When the 180° domain wall on (31-40) in wurtzite BN (an IDB* with a kink every 3½ cells, whose step moves those kinks) is calculated with r2SCAN+rVV10, the mean bond distance around B atoms in the domain interior is 1.563 Å, the average bond length of B at the domain wall is 1.556 Å and the ⟨d(B)⟩, saddle point of wall motion is 1.554 Å.